First-principles data

Formula; Symmetry; Case; Theory; Remark; Result
α-quartz silica; -; complex of B substituting for Si and an interstitial Cu atom (B_Si–Cuᵢ), charge state 0; r2SCAN meta-GGA; -; "Bader charge of O (one atom 3.2 Å from the defect's centre) -1.60 e; Bader charge of O (one atom 3.3 Å from the defect's centre) -1.64 e; Bader charge of O (one atom 3.4 Å from the defect's centre) -1.63 e; Bader charge of Si (one atom 3.5 Å from the defect's centre) 3.26 e; Bader charge of Si (one atom 3.6 Å from the defect's centre) 3.25 e; Bader charge of Si (one atom 3.7 Å from the defect's centre) 3.26 e"
a-HfO₂ (6.7 OH/nm²); -; "surface O atom (bonded to H and Hf, and to Si of the adsorbate; 1.3 Å below the adsorbate-free surface's top heavy atom) beside intact adsorbed SiH2, coverage 0.84 × 10¹⁴ cm⁻²"; r²SCAN on r²SCAN+rVV10 geometries; "one small patch, and a learned potential made the glass; at best metastable, as a reacted form is lower; a bond of the surface opens"; "Bader charge of O (ground state) -1.42 e; Bader charge of O (with the core hole, counting its charge) -0.90 e"
monoclinic ZrO2; P21/c; Al on Zr's site next to Al on Zr's site, charge 0; r2SCAN meta-GGA; -; "Bader charge of O (mean over 2 atoms 0.7 Å from the defect's centre) -0.81 e; Bader charge of O (mean over 2 atoms 2.7 Å from the defect's centre) -1.40 e; Bader charge of O (mean over 2 atoms 2.8 Å from the defect's centre) -1.44 e; Bader charge of O (mean over 2 atoms 3.1 Å from the defect's centre) -1.38 e; Bader charge of O (mean over 2 atoms 3.3 Å from the defect's centre) -1.39 e; Bader charge of Zr (one atom 3.4 Å from the defect's centre) 2.62 e"
adsorbate-free β-Ga₂O₃(010); -; "O atom (bonded to C, and to Ga of the surface; O-C 1.17 Å, O-surface Ga 2.17 Å) of intact adsorbed Mo(CO)6, coverage 0.73 × 10¹⁴ cm⁻²"; r²SCAN on r²SCAN+rVV10 geometries; the surface is metastable, as it has a lower form; "Bader charge of O (ground state) -1.19 e; Bader charge of O (with the core hole, counting its charge) -0.73 e; adsorbate's gain of Bader electrons with the core hole (which overstates the charge transfer) 0.25"